HSE06 gives trigonal CsKRb2Te2 (P-3m1, #164) a theoretical minimum direct energy gap of 2.433 eV. r²SCAN gives tetragonal NiAu3 (P4/mmm, #123) a phonon-limited basal-plane resistivity at 300 K of 3.524 uOhm cm, a c-axis resistivity due to electron-phonon scattering at 300 K of 3.265 uOhm cm, an EPC constant λ of 0.108 and an electron mean free path (EMFP) at 300 K of 30.85 nm.